At the r²SCAN level, Ag4 La1 Sr3 (P4/mmm) shows a plasma frequency of 4.28 eV, a rms Fermi velocity of 4.93 ×10⁵ m/s, a resistivity times mean free path of 14.2 ×10⁻¹⁶ Ω m², a lowest plasma frequency of 3.86 eV, a highest plasma frequency of 4.47 eV and a resistivity times mean free path along best axis of 12.7 ×10⁻¹⁶ Ω m².
According to r²SCAN, Pt5AlSb (P4/mmm) has a calculated band gap with spin-orbit coupling of 0.00 eV.
According to r²SCAN+U, Fe1 Mg2 O6 Ru1 (R3) has a mean electron mass of 2.40 electron masses.
According to r²SCAN, Ca2ZnGe2O7 (P-421m) has a gap slope with pressure of 4.2 meV/GPa, a calculated gap slope with log volume of -0.37 eV, a calculated least direct gap slope with log volume of -0.37 eV and a hydrostatic bulk modulus of 88.8 GPa.
According to r²SCAN+rVV10, the 193Ir Mössbauer spectrum of IrTe2Cl (R3m) has an isomer shift against Ir metal (Ir) of -0.34 mm/s.
According to r²SCAN, Ge1 Ir4 Mg1 Zn2 (P4/mmm) has a quadrupole coupling size (Ge) of 3.48 MHz and a highest NQR line (Ge) of 0.580 MHz.
According to r²SCAN+rVV10 shifted to the HSE06 gap, Ba2 Mg1 Sn1 Te5 (Cmc2_1) has a calculated onset above band gap of 0.04 eV, an onset of direct absorption at 10 per μm of 1.65 eV, a direct absorption at 589 nm of 14 per μm and an efficiency of an ideal solar cell 0.5 μm thick by direct absorption of 8.6 %.
According to r²SCAN, Ni6 Pt1 Rh5 (Immm) has a mean Bader basin volume (Ni) of 10.4 Å³, a mean Bader basin volume (Rh) of 14.4 Å³ and a mean Bader basin volume (Pt) of 16.5 Å³.